Simulation summary

We ran r2SCAN+rVV10 on ThUTe (space group P4mm, no. 99) and found that its formation energy is -0.53 eV/atom.
When Li2ZnGe2Si2 (space group I-4, no. 82) is calculated with r2SCAN meta-GGA, the density is 3.88 g/cm³, the energy above competing phases is 79 meV/atom and the cohesive energy is 3.24 eV/atom.
We ran r2SCAN+U on LiTi2F6 (space group F222, no. 22) and found that its magnetic moment is 0.00 μB/atom.
When CaSm3Be (space group Pm-3m, no. 221) is calculated with DFT (PBEsol), the energy to lift an f electron into the empty bands, in the Hubbard-I limit is 5.4 eV.